Task: estimate the LAK on r²SCAN geometries result for a Zn atom (bonded to 4 O at 1.96 to 2.00 Å) in InGaZnO4 (amorphous, low density, 5.53 g/cm³) (melt-quench model no. 4, without defects) (remark: such values missed their lab check; a learned potential made the glass).
Answer: ⁶⁷Zn quadrupolar coupling constant C_Q 20.3 MHz